magnesium oxalate (MgC2O4) (P21/c, monoclinic), N_O center by r2SCAN, against HSE06's band edges -> donor level below the CBM 2.65 eV, acceptor CTL w.r.t. VBM 2.65 eV, depth of the deepest energy level introduced by nitrogen 2.65 eV
Bi4Y5K4Se2 (P-3m1, trigonal), spin-paired calculation by r2SCAN+rVV10 -> E_f -1.13 eV/atom
Sn5Cd5Ag12EuSiTe12Se12 (C2, monoclinic) by r2SCAN+rVV10 (remark: the magnetic order is undecided) -> largest atom-resolved magnetic moment 6.80 μB, volume magnetization μ_0M 0.06 T, ferromagnetic stabilization energy relative to the lowest competing magnetic order 0.0 meV per magnetic atom
ThPbO4 (12-1) surface (C2/c, monoclinic) by r2SCAN+rVV10 -> semilocal IP 6.88 eV, depth of the conduction band minimum below the vacuum level in semilocal DFT 4.81 eV
RbTaNb2O8 (C2/c) by r2SCAN+rVV10 -> E_f -2.90 eV/atom
BeGaB3O7 (Pnna), (101) surface by DFT-r2SCAN -> surface formation energy 1.20 J/m^2
Pb3BaO4 (P-62c, hexagonal) by r2SCAN, over all directions -> CBM effective mass 0.40 m_0
ordered ZnTe0.8S0.2 (R3m, rhombohedral) by HSEsol -> average volume per atom 26.2 Å3/atom
Cr2Te4O11 (P21/c, monoclinic) by DFT-r2SCAN -> volumetric mass density 5.11 g/cm^3, energy relative to the most stable decomposition products -3 meV/atom, crystal binding energy relative to isolated atoms 4.25 eV/atom
ZnY16Si11 (P-4, tetragonal) by DFT-r2SCAN -> average volume per atom 24.4 Å3/atom
SnLi2GeS4 (Cm, monoclinic) by HSE06 with spin-orbit coupling -> minimum direct gap minus fundamental gap from HSE06 with spin-orbit coupling 0.04 eV, SOC-induced band gap narrowing (HSE06) 0.04 eV
Al3Ru4Ge (Pmmm, orthorhombic) by DFT-r2SCAN -> volumetric mass density 8.72 g/cm^3, energy relative to the most stable decomposition products 1 meV/atom, crystal binding energy relative to isolated atoms 5.61 eV/atom, total DOS at the Fermi energy 0.67 per eV per atom
trinickel silicide (Ni3Si) (Pm-3m, cubic), neutral V_Ni center by DFT-r2SCAN -> net moment change per monovacancy (ΔM_vac) 0.00 μB
TeSeO4 (Pmc21), (100) surface by DFT-r2SCAN (remark: perhaps lowered by a distortion) -> surface formation energy 1.30 J/m^2
Al10Ga4Sr12O32Te (I-4, tetragonal) by DFT-HSE06 -> calculated band-gap energy 2.37 eV
hexagonal titanium diboride (10-11) surface by DFT-r2SCAN -> H adsorption energy (r2SCAN) -0.98 eV, N adsorption energy (r2SCAN) -1.56 eV, difference in adsorption energies (H minus N) at the r²SCAN level 0.57 eV
Ga3InSe5 (C2, monoclinic) by the study of doping limits (r2SCAN+rVV10, against HSE06's band edges) -> n-type dopability limit below the conduction-band minimum (CBM) 1.11 eV
WMn3N4 (Pmn21, orthorhombic) by DFT-r2SCAN -> bulk modulus B 130 GPa
Al10MgLi8O20 (P-1, triclinic) by DFT-r2SCAN -> E_f -3.00 eV/atom
W4Sc9O26 (C2/m, monoclinic) by r2SCAN+U -> average volume per atom 11.7 Å3/atom
Ru2SrO4 (P21/m, monoclinic) by DFT-r2SCAN -> E_f -1.57 eV/atom
Ni2Si3 (P63/mmc, hexagonal) by DFT-r2SCAN -> bulk modulus B 173 GPa
Ag2MgGeSe4 (I-4), (001) surface by DFT-r2SCAN (remark: may be polar) -> surface formation energy 0.49 J/m^2
Cr5Ga2S8 (C2/m, monoclinic) by DFT-r2SCAN -> calculated band-gap energy 0.00 eV